α-cristobalite SiO2 (101) with a trimethylsiloxy grafting density of 2.4 nm⁻² and a surface OH density of 2.4 nm⁻², P atom (in a molecule with no bond to the surface; bonded to 3 O and C) of intact adsorbed BuPO3H2, coverage 0.61 per nm² by PBEsol ΔSCF on r2SCAN+rVV10 geometries (remark: not checked against measurements; one of several forms of this termination) => core-level P 2p3/2 binding-energy shift (relative to P bonded to 3 O and C in gaseous BuPO3H2) -1.07 eV
Si-terminated bare CoSi2(111) surface (outermost trilayer Si-Co-Si), P atom (bonded to 3 Si and Co of the surface) of reacted PCl3 (split into P (on Co and Si), 2 × Cl (on Si) and Cl (on Co and Si)), coverage 0.91 per nm² by r2SCAN ΔSCF on r2SCAN+rVV10 geometries (remark: not checked against measurements; other products may be lower) => P 2p3/2 BE shift from P with 3 bonded Cl neighbors in PCl3 vapor (WF of the adsorbate-free surface added) -5.33 eV, initial-state P 2p3/2 binding energy shift (vs. P bound to 3 Cl in gaseous PCl3, work function of the adsorbate-free surface added) -1.61 eV, final-state (FS) term of the P 2p3/2 CLS (ref. P bound to 3 Cl in PCl3 gas, adsorbate-free surface WF added) -3.72 eV
bare Cu(111) surface, P atom (bonded to 3 N, and to Cu of the surface) of intact adsorbed P(NMe2)3, coverage 1.14 per nm² by RPBE ΔSCF on r2SCAN+rVV10 geometries (remark: not checked against measurements) => core-level P 2p3/2 binding-energy shift (relative to P bonded to 3 N in gaseous P(NMe2)3, after adding the adsorbate-free surface's work function) 0.32 eV